3R-silver indium oxide, neutral F<sub>i</sub>, 28 atoms/cell / PBE+D3(BJ) (remark: doubtful: the moment doesn't fit the electron count, so bands are partly filled on this k-mesh) / theoretical gap between the highest occupied and lowest unoccupied levels: 0.000 eV
Ga<sub>5</sub>In<sub>3</sub>Sb<sub>8</sub> (Pm), neutral V<sub>Sb</sub> (site 6 of 8), 32 atoms/cell / PBE / theoretical gap between the highest occupied and lowest unoccupied levels: 0.000 eV
Ge<sub>3</sub>Si<sub>5</sub> (Pmm2), neutral V<sub>Ge</sub> (site 3 of 3), 32 atoms/cell / revTPSS / theoretical gap between the highest occupied and lowest unoccupied levels: 0.000 eV
B<sub>2</sub>NP (R3m), Si<sub>P</sub>, substituted fraction x = 1/7 / PBE / theoretical gap between the highest occupied and lowest unoccupied levels: 0.000 eV
TaNbO5 (Pm), N substituting for O (next to 2 Ta), 1 in 20 / LDA / theoretical gap between the highest occupied and lowest unoccupied levels: 0.349 eV
kesterite-type CZTS / PBE / theoretical gap between the highest occupied and lowest unoccupied levels: 0.393 eV
TiO2 (Imma), N substituting for O (site 1 of 2), under +3% of biaxial strain in the (100) plane, 12.5% N / r2SCAN / theoretical gap between the highest occupied and lowest unoccupied levels: 0.775 eV
TaIrTe4, Nb substituting for Ta in a sheet, 25% Nb / r2SCAN / theoretical gap between the highest occupied and lowest unoccupied levels: 0.041 eV